LAK on r²SCAN geometries run on amorphous InGaZnO4 of low density (5.24 g/cm³), O atom (bonded to 1 In, 1 Ga and 1 Zn; 2.74 Å from the defect) at interstitial H (charge -1; as H on metal; nearest metals Zn at 1.6 Å, In at 2.0 Å, Ga at 2.9 Å, Ga at 3.1 Å and In at 3.3 Å) (remark: such values missed their lab check; a learned potential made the glass; usually not the lowest form at this charge) finished: ¹⁷O NMR quadrupolar coupling parameter C_Q = 5.28 MHz